Crystal & Symmetry & Theory & Permittivity at 633 nm (ε1) & Permittivity at 633 nm (ε2) \\
\hline
CoNiGa$_2$ & P4/mmm & r²SCAN & 0.84 & 14 \\
Ba$_3$Al$_2$SnGe & Imm2 & r²SCAN & 8.0 & 13 \\